Computed values

- diffusion of Ge along the (10-12)[1-210] symmetric tilt GB in hcp Ru: r2SCAN (remark: this method missed its lab check) excess energy of Ge on a substitutional site over the most favorable Ge configuration there 0.00 eV, relative stability of the Ge_Ru–V_Ru pair (energy above the most stable Ge state there) 1.13 eV, relative energy of the Ge interstitial or interstitialcy, referenced to the most stable Ge state there 3.35 eV